## ALD surface step SiH4* + Cl* → SiH3* + HCl* on Ir(111) with 7.8 nm⁻² of preadsorbed Cl, periodic surface cell of 1.03 square nanometres
harmonic transition-state theory on RPBE//rev-vdW-DF2 results
remark: a bond is so stretched that an adsorbate may be little more than its pieces; the layer rearranges into a higher form than its reference, and a lower one may exist; an adsorbed state may be short-lived; the search may have missed a lower arrangement of the layer; only an estimate, as no saddle converged
lg(k_rev/s⁻¹) at 300 °C, site-normalised, unit coverages: 0.3